SCAN run on BaSi in Cmcm, (001)-oriented surface, 8.3 Å thick finished: work function φ = 2.56 eV
r2SCAN+D3(BJ) run on orthorhombic BaI2 in Pnma, Se substituting for I (3-fold site), 12.5% Se finished: net spin magnetisation per cell = 1 μ_B, maximum local spin moment = 0.338 μ_B
MS2 run on B2CTe in P3m1, sheet, 1 layer (remark: doubtful) finished: work function φ = 3.11 eV
MACE-MPA-0 (machine-learned potential) run on MgHfO3 in C2/m finished: isotropic shear modulus μ (Hill approximation) = 52.16 GPa, Young's modulus (Voigt–Reuss–Hill average) = 137.6 GPa, maximum zone-centre vibrational frequency of the computational cell = 706.4 cm-1, ν_H = 0.319, isotropic aggregate V_P = 5.500 km s⁻¹, S-wave velocity of the polycrystalline material = 2.834 km s⁻¹
GGA-PBEsol run on PbSn4 in I-4m2 finished: cell volume per atom = 36.3 Å^3/atom
rev-vdW-DF2 run on 4H-Ge, (0001)-oriented surface, hydrogen-terminated film, 6.7 Å thick (remark: doubtful: it includes the strain energy of another functional's geometry) finished: E_surf with the bulk solid and H2 molecules as reference states = 0.453 J/m2
GGA-PBEsol run on Cu4OSe in P-43m finished: E_form = -0.09 eV per atom
GGA-PBE run on Ti8C5 in R-3m, neutral Ti monovacancy (4-fold site), simulation box of 26 atoms finished: DOS near E_F (about ±0.4 eV) = 0.609 states/eV per atom
r2SCAN+D4 run on Na3I2Br in P-6m2, (11-20)-oriented surface, 6.5 Å thick finished: electron affinity χ = 1.94 eV
SevenNet-0 (machine-learned potential) run on WMo5 in C2/m finished: cell volume per atom = 16.0 Å^3/atom
PBE+D4 run on InAg3 in I4/mmm, (100) surface, 6.3 Å film (remark: doubtful: it includes the strain energy of another functional's geometry) finished: γ_surf = 1.16 J/m2
GW (G0W0@PBE) run on HfZrTi2O8 in P1 finished: calculated electronic band gap = 4.65 eV
optB88-vdW run on CsCl-type RuAl, neutral Ru monovacancy, supercell of 32 atoms, under ruthenium-rich conditions (remark: doubtful: it includes the strain energy of another functional's geometry) finished: formation enthalpy = 1.30 eV
DFT-LDA run on InGa3Se2S2 in P3m1 finished: cell volume per atom = 23.3 Å^3/atom
GGA-PBE run on ZrGeO4, film with its surfaces parallel to the (001) planes, approximately 11 Å thick, with Se on the outermost O sites finished: electron affinity χ = 4.55 eV
PET-OMAD-S (machine-learned potential) run on ordered Mg0.5Zn0.5Se in P63mc (remark: without LO-TO splitting) finished: ω_max(Γ) = 326 cm-1
GGA-PBEsol run on rock salt BaO in Fm-3m, (110)-oriented surface, 11.7 Å thick finished: z_max − z_min of the slab's atomic positions = 9.767 Å, minimum interatomic distance = 2.508 Å
r²SCAN run on GaAlSbAs in R3m, (11-20)-oriented surface, 8.3 Å thick finished: γ_surf = 0.63 J/m2
vdW-DF-cx run on c-BN finished: calculated electronic band gap = 4.42 eV [measured: band gap 6.4 eV (cubic)]
WC run on LaTaN2O in Fmmm, (110)-oriented surface, 5.6 Å thick finished: electron affinity χ = 1.88 eV
rev-vdW-DF2 run on ordered MoSe0.5Te1.5 in Pmm2 finished: a = 3.476 Å, b-axis length = 13.87 Å, c-axis length = 6.016 Å
GGA-PBEsol run on SrHfO3 in Pnma, (001)-oriented surface, 5.7 Å thick finished: electron affinity χ = 2.07 eV
GGA-PBEsol run on rock-salt InP in Fm-3m, Si substituting for P, 1 in 16 (remark: doubtful) finished: DOS near E_F (about ±0.4 eV) = 0.494 states/eV per atom
MACE-MPA-0 (machine-learned potential) run on In2Al8P5SbAs4 in Cm finished: bulk modulus B_0 = 79 GPa